Computed values

ordered In$_{0.5}$Ga$_{0.5}$Se (Cm) | PBE+D3(BJ) | cell volume per atom: 27 A^3/atom